Simulation summary

Task: estimate the r²SCAN+rVV10 result for Na5O2 (R-3m).
Answer: minimum plasma frequency over polarization directions 0.11 eV, solar absorptance of a flat surface 68 %, plasmonic figure of merit −ε′/ε″ at 633 nm 0.00 and reflectivity R(λ = 633 nm) 16 %

Task: estimate the r²SCAN result for strontium subnitride (Sr2N) (R-3m).
Answer: minimum plasma frequency over polarization directions 1.05 eV, solar absorptance of a flat surface 70 %, plasmonic figure of merit −ε′/ε″ at 633 nm 0.00, reflectivity R(λ = 633 nm) 21 % and daylight transmittance at a film thickness of 10 nm 62 %

Task: estimate the r²SCAN+rVV10 result for Na2InPb (Pmmm).
Answer: minimum plasma frequency over polarization directions 5.62 eV, solar absorptance of a flat surface 18 %, plasmonic figure of merit −ε′/ε″ at 633 nm 6.04, reflectivity R(λ = 633 nm) 65 %, daylight transmittance at a film thickness of 10 nm 62 % and ΔR between polarizations at 633 nm 89 points

Q: What does GGA-PBEsol give for Tl3Ag2Te6 (I4/mmm) (wavelength: 633, thickness: 10)?
A: The minimum plasma frequency over polarization directions is 0.59 eV, the plasma frequency anisotropy ωp,mid/ωp,max along the principal axes is 1, the reflectivity R(λ = 633 nm) is 49 %, the plasmonic figure of merit −ε′/ε″ at 633 nm is 0.00, the L* value is 69 and the colour coordinate a* is 9.